DFT results

Ti2ZrMoC4 (space group Pmmm, orthorhombic) by r²SCAN → density of states within about 0.2 eV of the Fermi level 0.366 states/eV per atom